{"formula": "Ti2NbIn", "sg": "Fm-3m", "case": "Zn_In, 1-in-8 replacement", "xc": "DFT (r2SCAN)", "ΔE_sub [eV]": 0.48}
{"formula": "SrPt4In", "sg": "F-43m", "case": "Tl_In, 1-in-4 replacement", "xc": "LAK", "remark": "doubtful: it includes the strain energy of another functional's geometry", "ΔE_sub [eV]": 0.43}